Crystal & Space group & Functional & Remark & net magnetic moment μ [μB/atom] \\
\hline
Ca$_{2}$CoNi$_{3}$ & R$\bar{3}$m, No. 166 & r²SCAN & - & 0.35 \\
CsSrBr3 & Imma & HSEsol & - & 0.00 \\
Ni$_{3}$Te$_{4}$ & Fd$\bar{3}$m, No. 227 & GGA-PBE & - & 0.00 \\
Li$_{4}$BeN$_{2}$ & R$\bar{3}$m, No. 166 & GGA-PBE & - & 0.00 \\
U$_{2}$FeSi & I4/mcm, No. 140 & r²SCAN & the magnetic order is undecided & 0.77 \\
Sr$_{2}$InTaO$_{6}$ & R$\bar{3}$, No. 148 & r²SCAN & - & 0.00 \\
LaMgCo4 & P63mc & r²SCAN & - & 0.95 \\
BaMnCuSb2 & I-4m2 & GGA-PBE & - & 0.80 \\
BaNi$_{2}$Ge$_{2}$ & Cmcm, No. 63 & r2SCAN+rVV10 & - & 0.00 \\
GdMg$_{4}$Pt & P$\bar{6}$2m, No. 189 & r²SCAN & - & 1.33 \\
BaB$_{2}$O$_{4}$ & C2/c, No. 15 & r²SCAN & - & 0.00 \\
Mn$_{2}$Co$_{5}$Sb & P4/mmm, No. 123 & r²SCAN & - & 1.94 \\
BaCr$_{2}$O$_{4}$ & P2$_{1}$/m, No. 11 & r²SCAN & - & 0.00 \\
CaV$_{2}$O$_{4}$ & I4$_{1}$/a, No. 88 & r²SCAN & - & 0.57 \\
LaTaN3 & Pbam & r²SCAN & - & 0.00 \\
ScZrAsP & P4/mmm & r²SCAN & - & 0.00 \\
LiCrCl2F2 & P-421m & r2SCAN+U & - & 0.00 \\
KHg$_{2}$InO$_{4}$ & P$\bar{1}$, No. 2 & r²SCAN & - & 0.00 \\
Lu$_{3}$HgN & Pm$\bar{3}$m, No. 221 & GGA-PBE & - & 0.00 \\
RbSbOF4 & Imma & r²SCAN & - & 0.00 \\
Mg$_{2}$Ru$_{3}$PdSn$_{2}$ & P$\bar{4}$m2, No. 115 & r²SCAN & - & 0.00 \\
PdBi & I4$_{1}$/a, No. 88 & r²SCAN & - & 0.00 \\
Cu2ZrIn & Fm-3m & r²SCAN & - & 0.00 \\
Na$_{2}$TaWO$_{6}$ & I4/mmm, No. 139 & r²SCAN & - & 0.00 \\
TaCo$_{7}$P$_{2}$ & I4/mmm, No. 139 & r²SCAN & - & 0.00 \\
La2O(CN2)2 & C2/c & r²SCAN & - & 0.00 \\
CsZnSb & P63/mmc & r²SCAN & - & 0.00 \\
Ba4Cu3MnO8 & P42/mmc & r2SCAN+U & - & 0.00 \\
SrNpS2 & R-3m & r²SCAN & - & 0.00 \\
Cs$_{3}$Ag$_{2}$AuSb$_{2}$ & C2/m, No. 12 & r²SCAN & - & 0.00 \\
Rb3YCl6 & P42/m & r2SCAN+rVV10 & - & 0.00 \\
Na$_{3}$Mn$_{2}$O$_{5}$ & C2/m, No. 12 & r2SCAN+U & - & 0.00 \\